Computed values

HgSiO<sub>3</sub> (space group P6<sub>3</sub>/m) by r2SCAN0 (remark: without LO-TO splitting) => ω<sub>max</sub>(Γ) 1102 1/cm